Computed values

hexagonal ErSi₂ (101̄1) (top layer Si, then Er) was studied in DFT-r2SCAN, where its change in distance of the outermost Si atoms from the slab midplane on relaxation equals 0.08 angstrom.

Within r2SCAN+U, NiV₂O₆ (100) (C2/c, #15) (top layer 2 O, then V and O) is found to have a m_loc of the uppermost Ni sites of 1.67 μ_B.

A Li-on-Sr substitution in Sr₂Sn (Pnma, #62) (4c site (0.15, 0.25, 0.57), most favorable growth conditions for this defect) was studied in r2SCAN with HSE06 band edges, where its E_form (E_F at midgap) equals 0.38 eV.

A S self-interstitial in ordered W₀.₅Mo₀.₅S₂ (P3̄m1, #164) (optimal growth conditions for forming the defect) was studied in r2SCAN+rVV10 with HSE06 band edges (remark: further charges may be stable), where its E_f(q = 0, E_F = E_VBM) equals 2.65 eV, its E_f(q = -1, E_F = E_VBM) equals 4.82 eV and its E_f(q = -2, E_F = E_VBM) equals 5.72 eV.

An O-on-As substitution complexed with a Mg-on-Ga substitution in zincblende GaAs (F4̄3m, #216) was studied in DFT-HSE06, where its ε(0/−) − E_v equals 1.24 eV, its E_c − ε(0/−) equals 0.11 eV, its ε(−/2−) − E_v equals 1.26 eV and its E_c − ε(−/2−) equals 0.09 eV.

The (10-13) surface of BiSiTe3 (P-31m) (ending in Te over Te, half a plane of Si2Te2, Bi, Te and Te) was studied in r2SCAN+rVV10, where its specific surface energy equals 0.3 J/m^2.

Within r2SCAN+rVV10 with HSE06 band edges, interstitial Li in NaCl-type BaSe (optimal growth conditions for forming the defect) is found to have an E_form (E_F at midgap) of -0.58 eV.

Within DFT-r2SCAN, BaSnO₂ (P2₁/c, #14) is found to have a Sn–O nearest-neighbor distance of 2.05 angstrom and a Ba–O nearest-neighbor distance of 2.72 angstrom.

Ba₆Bi₃O (010) (Cmc2₁, #36) (top layer 2 Ba, then Ba and 2 Bi) was studied in r2SCAN+rVV10, where its change in distance of the outermost Ba atoms from the slab midplane on relaxation equals 0.09 angstrom.

Within r2SCAN+rVV10, BaSnS₃ (001) (Pnma, #62) (top layer half a layer of S, then Sn, S, Ba, S, S, Ba, S, Sn and 2 S) is found to have an isotropic surface stress f (tensile positive) of 1.7 N/m.

Hole self-trapping in Sr₂TiO₃F₂ (P4/nmm, #129) was studied in DFT-r2SCAN, where its self-trapping energy E_ST equals 0.42 eV.

An Al-on-Ge substitution in Ag₂MgGeS₄ (I4̄, #82) (optimal growth conditions for forming the defect) was studied in r2SCAN with HSE06 band edges, where its E_form (E_F at midgap) equals 0.40 eV.

Within DFT-r2SCAN, SrCaYBiO₆ (P1̄, #2) is found to have a volume per atom of 14 Å3/atom.

Ta vacancy in Sr2RhTaO6 (I4/m) was studied in r2SCAN with HSE06 band edges (remark: further charges may be stable), where its no-phonon line energy for electron trapping by the defect in charge state -4 equals 1.40 eV, its d_FC (electron capture, initial charge state -4) equals 0.23 eV, its average vibrational quantum for electron capture by a centre of charge -4 equals 74 meV, its Huang–Rhys factor S (lower bound, electron capture, q = -4) equals 3.0, its classical ΔE_b for nonradiative electron capture at charge -4 equals 1.52 eV and its E_em (radiative e⁻ capture, initial charge -4) equals 1.17 eV.

Within r2SCAN with HSE06 band edges, a Mg self-interstitial in Mg₃MoN₄ (Pmn2₁, #31) (at the chemical potentials of the host's decomposition phases) (remark: further charges may be stable) is found to have an E_f(q = +2, E_F = E_VBM) of -2.29 eV, an E_f(q = +1, E_F = E_VBM) of 0.77 eV and an E_f(q = 0, E_F = E_VBM) of 4.65 eV.

Within DFT-r2SCAN, the (100) surface of Y2PdCuAl4 (Amm2) (ending in Al over Al and YPd) is found to have a work function Φ of 4.1 eV.

A Li-on-Ca substitution in Ca₂SnO₄ (Pbam, #55) was studied in DD-RSH-CAM, where its ε(0/−) − E_v equals 2.18 eV and its E_c − ε(0/−) equals 3.78 eV.

A neutral vacancy on the Sc sublattice in ScAgZn₁₀ (Pmmm, #47) (Sc-rich) was studied in DFT-r2SCAN (remark: Another defect let the crystal relax to a form that is 35 meV per atom lower, so the crystal is unstable at 0 K, and these numbers are for the undistorted form), where its unrelaxed defect formation energy equals 2.72 eV and its change in total magnetic moment equals 0.0 μ_B.

Mg₂HgCdSe₄ (I4̄2m, #121) was studied in r2SCAN+rVV10 with HSE06 band edges, where its p-type pinning level above the valence band edge equals 0.18 eV and its n-type doping limit (E_CBM − E_F) equals -0.18 eV.

CuAu-I Ga₀.₅Al₀.₅As (100) (top layer GaAs, then AlAs and, on the other side, top layer AlAs, then GaAs) was studied in DFT-r2SCAN, where its γ_avg equals 0.78 J/m^2, its energy separation of unfilled surface states below the conduction-band bottom equals 0.22 eV and its half the trace of the mean surface stress tensor (tensile positive) equals 0.6 N/m.

Within DFT-r2SCAN, Sr₅Ga₆O₁₄ (101) (P2₁/c, #14) (top layer half a layer of O, then half a layer of O and O) is found to have an offset of occupied surface levels above the VB edge of 0.33 eV, an energy separation of unfilled surface states below the conduction-band bottom of 0.15 eV and an isotropic surface stress f (tensile positive) of 0.1 N/m.

A vacancy on the Ag sublattice in AgMg₂InTe₄ (I4̄2m, #121) was studied in r2SCAN+rVV10 with HSE06 band edges (remark: further charges may be stable), where its no. of unpaired electrons for defect charge 0 equals 1 and its no. of unpaired electrons for defect charge -1 equals 0.00.

AgZnAl₂ (101̄1) (R3̄m, #166) (top layer half a layer of Zn, then Al) was studied in DFT-r2SCAN, where its work function Φ equals 4.3 eV.

Within DFT-r2SCAN, a random alloy of Ca3GeO0.75N0.25 (Pm-3m) is found to have an enthalpy of mixing of -15.4 meV per atom, a mixing enthalpy interaction parameter of -0.411 eV per shared site, a net magnetic spin moment μ_spin of 0.00 μB/atom, a calculated density of 3.28 g/cm³ and a departure of the cell volume from Vegard's law (positive if larger) of -0.1 %.